- the reaction Al(Me-amd)Cl* → Al(Me-amd)* + Cl* on Al-terminated θ-CuAl2(001), Me-amd: N,N'-dimethylacetamidinate: rev-vdW-DF2 (remark: this method puts whole depositions too far uphill) reaction energy (each species adsorbed separately) 0.44 eV
- step H2O* + I* → HI* + OH* on TaSi2(10-12) with Si termination: optB88-vdW//rev-vdW-DF2 (remark: not checked against measurements; the surface itself rearranges) reaction energy (each species adsorbed separately) 0.57 eV
- clean GaAs(001)-c(4×4)β, reaction AsH3(g) → AsH2* + H* (dissociative adsorption) at the two atoms of one dimer (bare As and bare As), the dimer is the middle one of its block, 1.28 nm² cell: r2SCAN+rVV10 (remark: not checked against measurements; other bonds change too) reaction energy (from the separated reactants to the product) 0.91 eV
- HCOOH* → HCO* + OH* on W(110): RPBE//rev-vdW-DF2 (remark: not checked against measurements) reaction energy (each species adsorbed separately) -1.38 eV
- HI* + O* → OH* + I* on Al3Ti (110), Al-terminated surface: rev-vdW-DF2 (remark: not checked against measurements) reaction energy (each species adsorbed separately) -0.71 eV
- hydroxylated monoclinic ZrO2(-111), with 4.5 bridging OH per nm², reaction O-H* + InMe3 → O-InMe2* + CH4 (first ligand exchange), simulation cell of area 1.33 nm²: rev-vdW-DF2//r2SCAN+rVV10 (remark: not checked against measurements) reaction energy (from the separated reactants to the separated products) -1.99 eV, reaction energy (from the separated reactants to the adsorbed products, before desorption) -2.15 eV, desorption energy of the gaseous product 0.15 eV
- bare Cu(111) surface, reaction C2H3O2* → CH3* + CO2 at a full inhibitor layer of acetic acid (bound by AcOH → C2H3O2* + ½ H2; 6.7 per nm²), supercell area of 1.48 nm²: r2SCAN+rVV10 (remark: this method missed its lab check on layers' densities and losses; the gaseous product is hardly bound there) reaction energy (to the adsorbed products) 2.63 eV
- a-WO3 with 4.1 OH/nm² (W native oxide model), reaction O-H* + MoCl5 → O-MoCl4* + HCl at a full inhibitor layer of butylphosphonic acid (bound by BuPO3H2 + OH* → PC4H10O3* + H2O; 1.4 per nm²), supercell area of 1.46 nm²: HSE06-D3(BJ)//r2SCAN+rVV10 (remark: not checked against measurements; one patch of a glass that a learned potential made; the separated products may be too high) reaction energy (from the separated reactants to the separated products) 0.56 eV
- OSG (SiCOH) with one methyl group per Si atom (modeled as Si22C22O33H66), reaction Si-O + HF → Si-F + H-O of one molecule with one Si-O bond, a single 1.64 Å bond, picked for its low TS energy, between the attacked Si (bound to 2 O, 2 C) and the leaving O (bound to 2 Si, bond angle 137°): r2SCAN on r2SCAN+rVV10 geometries (remark: the same calculation in r2SCAN+rVV10 missed its lab check on reaction energies; the glass is a bond-switching model) reaction energy (from the free gas and the empty glass, negative if favourable) -0.17 eV
- amorphous Si3N4 with 4.3×10¹⁴ cm⁻² NH2 and 4.3×10¹⁴ cm⁻² NH, reaction [CHO2]* + Hf(NMe2)4 → NMe2* + [CHO2]Hf(NMe2)3 (Hf(NMe2)4 = tetrakis(dimethylamido)hafnium) at a full inhibitor layer of HCOOH (bound by HCOOH + NH2* → CHO2* + NH3; 4.3 per nm²), supercell area of 1.16 nm²: optB88-vdW//r2SCAN+rVV10 (remark: not checked against measurements; its edge-sharing tetrahedra may be unusually reactive; one patch of a glass that a learned potential made; other bonds change too; the slab has a lower form) reaction energy (from the separated reactants to the adsorbed products) -2.15 eV, reaction energy (from the separated reactants to the separated products) -0.47 eV
- *SiH2I2 → *SiH2I + *I on NbSi2(10-12) (Si-terminated): r2SCAN+rVV10//rev-vdW-DF2 (remark: not checked against measurements; an adsorbate has partly split; a bond is so stretched that an adsorbate may be little more than its pieces) reaction energy (each species adsorbed separately) -0.85 eV
- reaction Ru(CH3C(CH2)CHC(CH2)CH2)(EtCp)* → Ru(EtCp)* + CH3C(CH2)CHC(CH2)CH2* on Ru(10-15): r2SCAN+rVV10//rev-vdW-DF2 (remark: this method puts whole depositions too far uphill) reaction energy (each species adsorbed separately) -1.48 eV
- amorphous SiO2 with 4.1 OH per nm², reaction AlMe3 → AlC2H6* + CH3* (AlMe3 = trimethylaluminium), 1.45 nm² cell: HSE06-D3(BJ)//r2SCAN+rVV10 (remark: not checked against measurements; one patch of a glass that a learned potential made; the slab has a lower form) reaction energy (from the separated reactants to the adsorbed products) -2.66 eV
- *CH3CCH3 → *CH3CCH2 + *H on NiSi2(111) (Si-terminated): optB88-vdW//rev-vdW-DF2 (remark: not checked against measurements) reaction energy (each species adsorbed separately) -0.32 eV
- bare Mo(110) surface, reaction [C4H9S]* + GaMe3 → Me* + [C4H9S]GaMe2 (GaMe3 = trimethylgallium) at a full inhibitor layer of butanethiol (bound by BuSH → C4H9S* + ½ H2; 5.9 per nm²), less one molecule per cell,, supercell area of 1.54 nm²: optB88-vdW//r2SCAN+rVV10 (remark: not checked against measurements) reaction energy (from the separated reactants to the separated products) 1.32 eV
- reaction Ni(Me-amd)* → Ni* + Me-amd* on Al/Ni-terminated NiAl(110), Me-amd: N,N'-dimethylacetamidinate: rev-vdW-DF2 (remark: this method puts whole depositions too far uphill) reaction energy (each species adsorbed separately) 0.23 eV
- disordered RuO2/Ru(0001) with 3.8 OH nm⁻², a stand-in for ruthenium's native oxide, reaction Ru(tmm)(CO)3 → Ru(tmm)(CO)2* + CO (Ru(tmm)(CO)3 = tricarbonyl(trimethylenemethane)ruthenium) at a full inhibitor layer of butanethiol (bound by BuSH + OH* → C4H9S* + H2O; 3.8 per nm²), less one molecule per cell,, supercell area of 1.57 nm²: r2SCAN+rVV10 (remark: not checked against measurements; its electronic state is in doubt; one patch of a glass that a learned potential made; the reference layer relaxed to a lower form) reaction energy (from the separated reactants to the adsorbed products) 0.45 eV, reaction energy (from the separated reactants to the separated products) 1.90 eV
- CH3CHCH2* -> CH2CHCH2* + H* on RhSi(011) with the MnP structure, Si-terminated, in the b < a < c setting: rev-vdW-DF2 (remark: not checked against measurements) reaction energy (each species adsorbed separately) 0.00 eV
- TiN(100) (clean surface), reaction Ru(tmm)(CO)3 → Ru(tmm)(CO)2* + CO* (Ru(tmm)(CO)3 = tricarbonyl(trimethylenemethane)ruthenium) at a full inhibitor layer of benzotriazole (bound by benzotriazole → C6H4N3* + ½ H2; 5.0 per nm²), less one molecule per cell,, supercell area of 1.78 nm²: rev-vdW-DF2//r2SCAN+rVV10 (remark: not checked against measurements) reaction energy (from the separated reactants to the adsorbed products) 1.87 eV
- otherwise clean Si(111)-2×2 with adatoms, reaction Br* + H* → HBr(g) (recombinative desorption) at an adatom and the nearest rest atom (Si-Br and Ge-H), surface supercell of 1.54 nm²: HSE06-D3(BJ)//r2SCAN+rVV10 (remark: not checked against measurements) reaction energy (to the separated products) 2.39 eV, reaction energy (to the adsorbed products, before desorption) 1.93 eV, desorption energy of the gaseous product 0.46 eV
- H-free a-SiO_xC_y with 9 at.% C (cell composition Si42C10O64), reaction Si-O + H2O → Si-OH + H-O of one molecule with one Si-O bond, on average for 3 bonds taken as representative: rev-vdW-DF2 on r2SCAN+rVV10 geometries (remark: the same calculation in r2SCAN+rVV10 missed its lab check on reaction energies; the glass is a bond-switching model; at some sites the attacked bond doesn't fully break) reaction energy (from the free gas and the empty glass, negative if favourable) 0.50 eV
- breakdown of CHCH(C)O already adsorbed on iridium (211) into CHCHO* and adsorbed C: optB88-vdW//rev-vdW-DF2 (remark: not checked against measurements) reaction energy (each species adsorbed separately) -0.80 eV
- reaction Ti(CH3)(Cp)* → Ti(Cp)* + CH3* on Si-terminated C49-TiSi2(021) (axes a < c < b): rev-vdW-DF2 (remark: this method puts whole depositions too far uphill) reaction energy (each species adsorbed separately) -1.25 eV
- Cl-terminated Si(001)-(2×1) with rebonded SB steps, reaction Si2H6(g) + Cl* → SiH3* + SiH3Cl(g) (exchange with a surface group; the two bonds swap partners) at a surface Si atom that is rebonded to a step, surface supercell of 4.73 nm²: r2SCAN+rVV10 (remark: not checked against measurements; other bonds change too; the product isn't quite the equation's) reaction energy (from the separated reactants to the separated products) -0.30 eV, reaction energy (from the separated reactants to the adsorbed products, before desorption) 1.47 eV
- the reaction CH2C* → CHC* + H* on Si-terminated tetragonal WSi2(112): rev-vdW-DF2 (remark: not checked against measurements; the surface itself rearranges) reaction energy (each species adsorbed separately) -0.21 eV
- the reaction Al(CH3CH(CH2)CH3)(Me-amd)* → Al(Me-amd)* + CH3CH(CH2)CH3* on Al/Rh-terminated RhAl(110), Me-amd: N,N'-dimethylacetamidinate: rev-vdW-DF2 (remark: this method puts whole depositions too far uphill) reaction energy (each species adsorbed separately) 0.15 eV
- amorphous HfO2 surface with an OH density of 6.7 nm⁻², reaction O-H* + HfCp2Cl2 → O-Hf(C5H5)Cl2* + CpH (HfCp2Cl2 = dichlorobis(cyclopentadienyl)hafnium), supercell area of 1.19 nm²: r2SCAN+rVV10 (remark: not checked against measurements; one patch of a glass that a learned potential made) reaction energy (from the separated reactants to the adsorbed products) -1.81 eV, reaction energy (from the separated reactants to the separated products) -1.41 eV, desorption energy of the gaseous product 0.40 eV
- reaction 2 NH* → NH2* + N* on Mo/N-terminated β-Mo2N(001): rev-vdW-DF2 (remark: not checked against measurements) reaction energy (each species adsorbed separately) 0.21 eV
- Cl loss from Si2Cl6* to give SiCl2SiCl3* and Cl* on the Si-terminated (10-11) facet of hexagonal-phase MoSi2: optB88-vdW//rev-vdW-DF2 (remark: not checked against measurements) reaction energy (each species adsorbed separately) -0.82 eV
- Cu2O(100) surface bearing 5.6 bridging OH groups per nm², representing the native oxide of copper, reaction Hf(MeCp)2Me(OMe) → Hf(MeCp)2(OMe)* + Me* (Hf(MeCp)2Me(OMe) = methoxo(methyl)bis(methylcyclopentadienyl)hafnium), supercell area of 1.43 nm²: r2SCAN+rVV10 (remark: not checked against measurements) reaction energy (from the separated reactants to the adsorbed products) -1.49 eV
- amorphous TiO2 surface with an OH density of 4.1 nm⁻², reaction Ru(tmm)(CO)3 → Ru(tmm)(CO)2* + CO (Ru(tmm)(CO)3 = tricarbonyl(trimethylenemethane)ruthenium) at a full inhibitor layer of acetylacetone (enol) (bound by Hacac + OH* → C5H7O2* + H2O; 2.0 per nm²), supercell area of 1.46 nm²: rev-vdW-DF2//r2SCAN+rVV10 (remark: not checked against measurements; one patch of a glass that a learned potential made) reaction energy (from the separated reactants to the adsorbed products) 0.66 eV, reaction energy (from the separated reactants to the separated products) 0.85 eV
- reaction Ru(EtCp)2* → Ru(EtCp)* + (EtCp)* on Al-terminated RuAl(100): optB88-vdW//rev-vdW-DF2 (remark: this method puts whole depositions too far uphill) reaction energy (each species adsorbed separately) -1.94 eV